crystal	space group	case	experimental value	theory	remark	result
BiSb5Se3Te6	-	two-dimensional structure	-	revPBE+D3(BJ)	-	me* 0.10 m_0
GaSe	-	sheet, +4% biaxial strain in its plane	-	MACE-MPA-0 (machine-learned potential)	without LO-TO splitting	highest Γ-point phonon frequency 266 cm-1
DyNbO4	No. 141	-	-	DFT (PBEsol)	-	maximum site-projected spin moment 4.840 μ_B
Co2Ni2SiGe3	No. 6	-1% uniaxial strain along [010]	-	DFT (LDA)	-	DOS within ~0.2 eV of EF 0.372 states/eV per atom; strain energy 0.155 meV per atom; uniaxial normal stress (compression negative) -0.548 GPa
Ag2AlGaSe4	No. 82	-	-	DFT (PBE)	-	density 5.114 g/cm³; mean nearest-neighbour (NN) spacing 2.492 Å; a-axis length 6.039 Å; c 11.19 Å; average nearest-neighbor distance at the 4-coordinate Se site 2.557 Å
Pb3ZrTi2O9	No. 65	-	-	DFT (r2SCAN)	doubtful	me* 0.75 m_0
Pb2ZrHfO6	No. 25	+2% biaxial strain in the (001) plane	-	rSCAN	doubtful	hole effective mass (harmonic mean over directions) 0.649 m_0
Ga2PSb	No. 115	-	-	PBE+D3(BJ)	-	C44 49.82 GPa
MoSTe	No. 160	at 2 GPa	-	DFT (PBE)	-	calculated bandgap 0.24 eV
Mn2FeNi	No. 123	+1.5% biaxial strain in the (100) plane	-	DFT (PBEsol)	doubtful	DOS within ~0.2 eV of EF 1.405 states/eV per atom; average Fermi velocity 2.590 10⁵ m/s; strain energy 5.984 meV per atom; half-trace of the in-plane stress tensor (compression negative) 6.031 GPa
L12 Pd3Fe	-	-	saturation moment per atom 1.06 μB (Cu3Au type, 300 K)	DFT (r2SCAN)	-	net spin moment 1.11 μB/atom
TiMoSe2S2	No. 187	-	-	DFT (r2SCAN)	doubtful: it includes the strain energy of another functional's geometry	formation energy per atom -1.00 eV/atom